{"compound": "Ag4Hg2Sn2SOTe6", "space_group": "Cm, No. 8", "method": "GGA-PBEsol", "alloy formation enthalpy from the Cm parent compounds Ag2HgSnSTe3 and Ag2HgSnOTe3 [meV atom⁻¹]": 3.399}